We ran transition-state theory on rev-vdW-DF2//r2SCAN+rVV10 on the reaction MoF5* + H2 → MoHF4* + HF on TiN(111) with the next layer's N sites all occupied by O, H on one in three O, and the product of MoF6 reacting at O-H* to give O-MoF5* and HF (lateral cell area 0.93 nm², under 10 Pa of gas) (remark: not checked against measurements) and found that its Arrhenius E_a of the reaction from the adsorbed state at 250 °C is 1.52 eV, its log10 k_fwd (k_fwd in s⁻¹, adsorbed reactant) at 250 °C is -5.0, its log10 of the rate constant of the reverse reaction in s⁻¹ at 250 °C is 7.3 and its log10 of the probability of reaction per gas-surface collision at 250 °C is -17.3.

When the reaction MoF6 → MoF5* + F* on aminated (001) facet of monoclinic HfO2 with bridge sites occupied by NH2 at 3.8 groups/nm² and OH at 3.8 groups/nm² (1.06 nm² of surface per supercell) is calculated with optB88-vdW//r2SCAN+rVV10 (remark: r2SCAN+rVV10 missed its lab check on barriers; includes a surface proton's move; other bonds change too; the slab has a lower form), the surface reaction barrier starting from the adsorbed state is 0.27 eV.

We ran transition-state theory on optB88-vdW//r2SCAN+rVV10 on the reaction Ru(tmm)(CO)3 → Ru(tmm)(CO)2* + CO* (Ru(tmm)(CO)3 = tricarbonyl(trimethylenemethane)ruthenium) at a full inhibitor layer of benzoic acid (bound by PhCOOH → C7H5O2* + ½ H2; 1.9 per nm²) on bare (0001) face of ruthenium (lateral cell area 1.57 nm², under 10 Pa of gas) (remark: not checked against measurements; from a constrained structure, not a true saddle; the inhibitors move aside, over an unknown barrier; the top is only an upper limit; the top may be a constrained point on the way into the layer; with estimated vibrations) and found that its log10 k_fwd (k_fwd in s⁻¹, adsorbed reactant) at 250 °C is -5.6, its log10 of the rate constant of the reverse reaction in s⁻¹ at 250 °C is -7.0 and its log10 of the probability of reaction per gas-surface collision at 250 °C is -17.2.

When the reaction Ru(PhEt)(Et-chd) → Ru(PhEt)* + Et-chd* (Ru(PhEt)(Et-chd) = (1-ethyl-1,4-cyclohexadiene)(ethylbenzene)ruthenium) on bare (111) face of copper (lateral cell area 1.48 nm², under 10 Pa of gas) is calculated with transition-state theory on optB88-vdW//r2SCAN+rVV10 (remark: r2SCAN+rVV10 missed its lab check on sticking probabilities; a higher saddle may lie on the way; its electronic state is in doubt; the path was followed in a higher electronic state; the saddle covers only part of the step; the saddle may be that of another motion), the Arrhenius E_a of the reaction from the adsorbed state at 250 °C is 0.91 eV, the log10 k_fwd (k_fwd in s⁻¹, adsorbed reactant) at 250 °C is 5.8, the log10 of the rate constant of the reverse reaction in s⁻¹ at 250 °C is -1.4 and the log10 of the one-way (forward) rate per site in s⁻¹ at 250 °C, with no reverse reaction is 2.4.

We ran optB88-vdW//r2SCAN+rVV10 on the reaction C8H11O3Si* + H2 → C8H12O3Si + H* at a full inhibitor layer of trimethoxy(phenyl)silane (bound by SiPh(OMe)3 + H* → SiC8H11O2* + CH4O; 1.8 per nm²) on amorphous Al2O3 with 7.2 OH per nm² (1.11 nm² cell) (remark: r2SCAN+rVV10 missed its lab check on layers' densities and losses; crowded by its periodic images; one patch of a glass that a learned potential made; the slab has a lower form) and found that its surface reaction barrier starting from the adsorbed state is 1.97 eV and its E_TS − E(separated reactants) is 1.85 eV.

When WOCl4 adsorbed on a full inhibitor layer of butanethiol (bound by BuSH → C4H9S* + ½ H2; 6.1 per nm²), less one molecule per cell, on bare W(110) (1.48 nm² cell) is calculated with rev-vdW-DF2//r2SCAN+rVV10 (remark: not checked against measurements; it binds more strongly between the inhibitors; the adsorbed precursor is ionized, so this holds only at about one per cell; the reference layer relaxed to a lower form), the energy of molecular adsorption, with negative values meaning bound is -1.46 eV.

We ran r2SCAN+rVV10 on the reaction Mo(NtBu)2(NMe2)* + H2 → MoH(NtBu)2* + HNMe2 on hydroxylated monoclinic ZrO2(-111), with 4.5 bridging OH per nm², carrying the product of O-H* + Mo(NtBu)2(NMe2)2 → O-Mo(NtBu)2(NMe2)* + HNMe2 (1.33 nm² of surface per supercell) and found that its partial charge of the reacting Zr atom at the transition state from Bader analysis is 2.67 e, its partial charge of the reacting Mo atom at the transition state from Bader analysis is 2.27 e and its partial charge of the reacting N atom at the transition state from Bader analysis is -1.14 e.

When the reaction MoCl5 → MoCl4* + Cl* at a full inhibitor layer of butylphosphonic acid (bound by BuPO3H2 + OH* → PC4H10O3* + H2O; 3.4 per nm²) on amorphous MoO3 with 4.1 OH/nm² (model of the native oxide on Mo) (lateral cell area 1.46 nm², under 10 Pa of gas) is calculated with transition-state theory on r2SCAN+rVV10 (remark: not checked against measurements; a lower path may exist; a structure isn't fully relaxed; from a constrained structure, not a true saddle; may be too low, as electrons probably enter the slab's coarsely sampled conduction band; one patch of a glass that a learned potential made; with estimated vibrations), the log10 k_fwd (k_fwd in s⁻¹, adsorbed reactant) at 400 °C is 6.5.

When the reaction [C10H22Si]H* + RuO4 → [C10H22Si]ORuO2(OH)* at a full inhibitor layer of (dimethylamino)dimethyl(octyl)silane (bound by SiMe2(nOct)(NMe2) + H* → SiC10H23* + C2H7N; 2.8 per nm²) on amorphous SiO2 with 4.1 OH/nm² (1.45 nm² of surface per supercell) is calculated with r2SCAN+rVV10 (remark: not checked against measurements; one patch of a glass that a learned potential made; the reference layer relaxed to a lower form; the slab has a lower form), the E_TS − E(separated reactants) is 0.45 eV, the surface reaction barrier starting from the adsorbed state is 1.10 eV and the adsorbed-product state energy with respect to the isolated reactants is -1.34 eV.

When the reaction Hf(NO3)4 → Hf(NO3)3* + NO3* on model of the native oxide film on cobalt, wurtzite CoO(0001) with bridging OH at a surface density of 5.7 nm⁻² (1.40 nm² of surface per supercell) is calculated with rev-vdW-DF2//r2SCAN+rVV10 (remark: r2SCAN+rVV10 missed its lab check on barriers; a lower path may exist; this method nearly closes the oxide's gap), the E_TS − E(separated reactants) is -1.56 eV.

We ran transition-state theory on r2SCAN+rVV10 on HfCl4 adsorbed on a full inhibitor layer of butanal (bound by butanal → C4H7O* + ½ H2; 5.4 per nm²), less one molecule per cell, on bare (111) face of platinum (lateral cell area 1.67 nm², under 10 Pa of gas) (remark: not checked against measurements; the reference layer relaxed to a lower form; with estimated vibrations) and found that its common logarithm of the fraction of sites occupied by the intact molecule at equilibrium at 250 °C, disregarding reactions is -0.4.

When AlCl3 adsorbed on a full inhibitor layer of aniline (bound by aniline → C6H6N* + ½ H2; 2.6 per nm²), less one molecule per cell, on bare (110) face of molybdenum (1.54 nm² of surface per supercell) is calculated with rev-vdW-DF2//r2SCAN+rVV10 (remark: not checked against measurements), the energy of molecular adsorption, with negative values meaning bound is -3.04 eV.

We ran optB88-vdW//r2SCAN+rVV10 on the reaction [C6H6N]* + MoCl5 → Cl* + [C6H6N]MoCl4 at a full inhibitor layer of aniline (bound by aniline + OH* → C6H6N* + H2O; 3.3 per nm²), less one molecule per cell, on hydroxylated h-La2O3(0001) with 10.0 OH nm⁻² (1.20 nm² of surface per supercell) (remark: not checked against measurements; the slab has a lower form; the surface has many forms, and lower ones may exist) and found that its E_TS − E(separated reactants) is -1.24 eV and its overall energy change of reaction from isolated reactants to isolated products is -1.24 eV.

When HfCl4 adsorbed on a full inhibitor layer of butanethiol (bound by BuSH + NH2* → C4H9S* + NH3; 3.4 per nm²), less one molecule per cell, on Si(100)-(2×1) with one Si–NH2 and one Si–H per dimer and all Si–NH2 sites along the same edge of the row (lateral cell area 1.18 nm², under 10 Pa of gas) is calculated with transition-state theory on rev-vdW-DF2//r2SCAN+rVV10 (remark: not checked against measurements; with estimated vibrations), the common logarithm of the fraction of sites occupied by the intact molecule at equilibrium at 250 °C, disregarding reactions is -2.1.

When the reaction O-H* + HfCl4 → O-HfCl3* + HCl at a full inhibitor layer of trimethoxy(propyl)silane (bound by Si(nPr)(OMe)3 + H* → SiC5H13O2* + CH4O; 2.0 per nm²) on amorphous TiO2 with 4.1 OH/nm² (lateral cell area 1.46 nm², under 10 Pa of gas) is calculated with transition-state theory on HSE06-D3(BJ)//r2SCAN+rVV10 (remark: not checked against measurements; from a constrained structure, not a true saddle; one patch of a glass that a learned potential made; the rate leaves out the wait in a deeper state, so may be far too fast; the top may be a constrained point on the way into the layer; with estimated vibrations), the log10 of the probability of reaction per gas-surface collision at 250 °C is 0.0.